Simulation summary

Dy2Mo2O7 (I41/a), (1 0 0) surface plane, half a layer of O termination above half a layer of DyMo, half a layer of O and DyMoO3; r²SCAN+U (remark: 4f moments left out); site-projected magnetic moment of the outermost Mo atoms: 1.09 μB
C15 Cr2Hf, (1 0 0) surface plane, half a layer of Cr termination above Hf; r²SCAN; site-projected magnetic moment of the outermost Cr atoms: 3.24 μB
Ag2Cr2MnSe6 (C2/m), (1 3 -1) surface plane, AgSe3 termination above MnCr2; r²SCAN; site-projected magnetic moment of the outermost Cr atoms: 2.88 μB; site-projected magnetic moment of the outermost Mn atoms: 3.72 μB
Fe5B2 (Cmmm), (111) surface, ending in B over Fe; r²SCAN; site-projected magnetic moment of the outermost Fe atoms: 2.43 μB
O6SnSr2V (P21/c), (0 1 0) surface plane, O termination above O and Sr2SnVO2; r²SCAN+U; site-projected magnetic moment of the outermost V atoms: 0.71 μB
MgO6Ru2 (P42/mnm), (1 1 0) surface plane, 2 O termination above O; r²SCAN; site-projected magnetic moment of the outermost Ru atoms: 1.09 μB
C14 Mn2Ti, (0001) surface plane, half a layer of Mn termination above Ti; r²SCAN; site-projected magnetic moment of the outermost Mn atoms: 4.02 μB; site-projected magnetic moment of the outermost Ti atoms: 1.17 μB
NiAs-type TiSe (P63/mmc), (0001) surface, ending in half a plane of Se over Ti; r²SCAN; site-projected magnetic moment of the outermost Ti atoms: 0.82 μB
NiV2O6·4H2O (C2/c), (0 0 1) surface plane, H termination above O (out of VO2H2), O, VOH2 (out of VO2H2) and 2 O; r²SCAN+U; site-projected magnetic moment of the outermost Ni atoms: 1.68 μB
Sr7Os4O19 (C2/m), (001) surface, ending in Sr over O; r²SCAN; site-projected magnetic moment of the outermost Os atoms: 0.56 μB
AlB4Cr2V (Pmmm), (0 0 1) surface plane, half a layer of Al termination above Cr; r²SCAN; site-projected magnetic moment of the outermost Cr atoms: 1.93 μB
Ba2CoAuN (P4/mmm), (110) surface, ending in half a plane of Ba over CoAuN; r²SCAN; site-projected magnetic moment of the outermost Co atoms: 1.44 μB
MnSn2NbO8 (Cmmm), (100) surface, ending in 2 O over MnSn2NbO4; r²SCAN+U; site-projected magnetic moment of the outermost Mn atoms: 3.38 μB
AsAuEu (P63/mmc), (10-12) surface plane, AuAs termination above 2 Eu; r²SCAN; site-projected magnetic moment of the outermost Eu atoms: 6.87 μB
FeSe3U (Cmcm), (0 1 0) surface plane, half a layer of Fe termination above Se; r²SCAN; site-projected magnetic moment of the outermost Fe atoms: 3.05 μB; site-projected magnetic moment of the outermost U atoms: 1.94 μB
Sc5Te2 (Cmcm), (001) surface, ending in Sc5Te2 over Sc5Te2; r²SCAN; site-projected magnetic moment of the outermost Sc atoms: 0.34 μB